Simulation summary

With r2SCAN+rVV10, we obtain for the (001) surface plane of BaRbS<sub>4</sub>Ta (Pnma, #62) (top layer Ba, then 2 S, from the bulk band edges) an ionization energy of 5.0 eV.

With HSE06, we obtain for the (111) surface plane of ordered Ge<sub>0.125</sub>Si<sub>0.875</sub> (P-43m, #215) (top layer 4 Si, then GeSi<sub>3</sub>, from the bulk band edges) an ionization energy of 5.2 eV.

Calculations on the (01-11) surface plane of F<sub>6</sub>K<sub>2</sub>Ti (P-3m1, #164) (top layer 2 F, then F, from the bulk band edges) with HSE06 yield an ionization energy of 10.6 eV.

With r2SCAN, we obtain for the (21-30) surface plane of LaO<sub>4</sub>P (P6<sub>2</sub>22, #180) (top layer O (out of La<sub>2</sub>P<sub>2</sub>O<sub>2</sub>), then LaPO<sub>3</sub> (out of LaPO<sub>6</sub>), O, LaPO<sub>2</sub> (out of La<sub>2</sub>P<sub>2</sub>O<sub>2</sub>), O, LaPO<sub>5</sub> (out of LaPO<sub>6</sub>) and O, from the bulk band edges) an ionization energy of 7.6 eV.